Computed values

With r2SCAN+rVV10, we obtain for a slab model of the monoclinic HfO2 (-111) surface (P21/c, free-standing, 5 cation layers) (6 H2O adsorbed on each surface per 44 Å² cell) (remark: not checked against measurements) a mean Bader charge of surface μ_1-H2O of 0.01 e.